Simulation summary

A surface Si atom (bonded to 4 Ni and Si, and to Cl and W of the adsorbate; 0.2 Å above the adsorbate-free surface's top heavy atom) beside intact adsorbed WOCl4 on clean NiSi(010) surface (indexed in Pnma with b as the shortest axis) (at a coverage of 0.89/nm²) was studied in r2SCAN+rVV10 (remark: the thin slab distorts; the surface is metastable, as it has a lower form; at best metastable, as a reacted form is lower), where its shortest Si-Ni bond distance equals 2.33 Å, its longest Si-Ni bond distance equals 2.55 Å, its Si-Si bond distance equals 2.50 Å, its distance from surface Si to the bonded Cl atom of the adsorbate equals 2.37 Å and its distance from surface Si to the bonded W atom of the adsorbate equals 2.52 Å.